Hf2Nb4C5 (C2, #5) | DFT (PBEsol) | energy of formation: -0.8 eV/atom
NaSbSe2 (C2/m, #12) | MACE-MPA-0+D3(BJ) (machine-learned potential) | volume: 25 Å³/atom
NbC (P63/mmc) | DFT (PBEsol) | density of states within about 0.4 eV of the Fermi level: 0.470 states/eV per atom
InGa3Te2Se2 (P3m1, #156), neutral vacancy on the Te sublattice (next to 3 Ga), calculated in a cell of 32 atoms | HSE06 hybrid DFT | theoretical widest gap near the Fermi level: 0.347 eV | theoretical gap between filled and empty levels: 0.347 eV